* CrGaO6V2 in R3, neutral vanadium-on-chromium antisite defect, 40-atom cell: r2SCAN+rVV10 net spin magnetization integrated over the cell 5 Bohr magnetons, largest on-site spin moment 2.433 Bohr magnetons
* CoCu6 in R-3m, Ag_Cu center (site 1 of 3), 16.7% Ag: DFT-PBEsol average DOS within approximately ±0.4 eV of the Fermi level 0.520 states/eV per atom, spin polarization near the Fermi level -39.70 %, net spin magnetization integrated over the cell 1.578 Bohr magnetons, largest on-site spin moment 1.620 Bohr magnetons